Crystal & Space group & System & Functional & Remark & Result & measured \\
\hline
ZrTiTaGe2 & Cmmm & - & HSE06 & - & bulk modulus 164 GPa & - \\
InAu2Sb & R-3m & (11-20) surface, 4.2 Å film & HISS & doubtful: it includes the strain energy of another functional's geometry & surface energy 0.54 J/m2 & - \\
Ti₃Br₅Cl & Cm, no. 8 & - & rev-vdW-DF2 & doubtful: it relaxed to a cell whose proportions differ from the given one's by over 8% & hole mass (harmonic mean over directions) 0.928 m_e; energy of mixing from TiCl2 and TiBr2 in the R3m structure 4.196 meV/atom & - \\
MnPdP & P4/nmm, no. 129 & - & r2SCAN & - & density of states within about 0.2 eV of the Fermi level 0.331 states/eV per atom; spin polarisation near the Fermi level -35.32 %; largest spin moment on one atom 2.251 μB & - \\
CdSnS2 & P63mc & (11-20) surface, 10.2 Å film & HSE06 & - & electron affinity 3.53 eV & - \\
face-centered cubic Pt (311) surface & - & 5.9-Å-thick slab & LDA & doubtful: it includes the strain energy of another functional's geometry & surface energy 2.25 J/m2 & Pt (Fm-3m): mean surface energy = 2.28 J/m² (at the melting point) \\
NbTa₄Mo₄ & Imm2, no. 44 & - & BEEF-vdW & - & volume 17.1 Å³/atom & - \\
FeNiTe & P-3m1, no. 164 & sheet, 2L & HSE06+D3(BJ) & - & density of states within about 0.2 eV of the Fermi level 0.327 states/eV per atom; spin polarisation near the Fermi level -29.42 %; largest spin moment on one atom 3.179 μB & - \\
YMn₄Si₂ & Cmmm, no. 65 & - & SevenNet-l3i5 (machine-learned potential) & - & bulk modulus 125 GPa & - \\
FePd₂Zn (110) surface & P4/mmm, no. 123 & 3.9-Å-thick slab & SevenNet-l3i5 (machine-learned potential) & - & surface energy 1.29 J/m2 & - \\
Ta₅WRu₄ (110) surface & P4/mmm, no. 123 & 4.5-Å-thick slab & PBEsol & - & surface energy 2.51 J/m2 & - \\
MgNi₂Al (110) surface & Fm-3m, no. 225 & 4.1-Å-thick slab & r2SCAN & - & surface energy 1.39 J/m2 & - \\
Ta₃V₃Pt₂ & R32, no. 155 & - & SCAN+rVV10 & - & density of states within about 0.4 eV of the Fermi level 1.050 states/eV per atom & - \\
Ca₂NbN₃ (100) surface & C2/c, no. 15 & 9.2-Å-thick slab & PBEsol & - & electron affinity 2.82 eV & - \\
MgC₂ & P4₂/mnm, no. 136 & Ba_{Mg} defect, substitution level 1/8 & WC & doubtful: it includes the strain energy of another functional's geometry & substitution energy 1.08 eV & - \\
Cd₂Zn₃O₅ & R-3m, no. 166 & Hg_{Cd} defect, substitution level 1/8 & HSE06 & doubtful: it includes the strain energy of another functional's geometry & substitution energy 2.13 eV & - \\
Mg₈C₈GeN₁₅ & R3m, no. 160 & close dopant pair & HSE06 & doubtful: it includes the strain energy of another functional's geometry & interaction energy of the pair (negative for attraction) -3.000 eV & - \\
Mg₃Y₂Au₄ & - & (10-10) film, ~8 Å thick, indexed on the ordered crystal's axes & r2SCAN & - & density of states within about 0.2 eV of the Fermi level 0.483 states/eV per atom & - \\
Ba2SrLu2O5Te & I4/mmm & - & DD-PBE0 & - & calculated band gap 3.57 eV & - \\
B₆P₅As & Cm, no. 8 & - & r2SCAN & - & lattice constant a 16.81 Å; lattice constant b 3.235 Å; lattice constant c 5.602 Å & - \\
Hf₃ZrS₂Se₆ & P1, no. 1 & - & rVV10 & doubtful: it relaxed to a cell whose proportions differ from the given one's by over 8% & calculated widest gap near the Fermi level 0.425 eV; calculated gap between filled and empty levels 0.425 eV & - \\
YSeS & P1, no. 1 & - & optB86b-vdW & - & calculated band gap 1.68 eV & - \\
RuRh₂Pt & I4/mmm, no. 139 & - & r2SCAN & - & density of states within about 0.2 eV of the Fermi level 1.088 states/eV per atom; mean Fermi velocity 4.848 10⁵ m/s & - \\
Hf₄Nb₂Al₃C₃ & C2/c, no. 15 & In_{Al} defect (site 2 of 2), substitution level 1/6 & LDA & - & density of states within about 0.4 eV of the Fermi level 0.355 states/eV per atom & - \\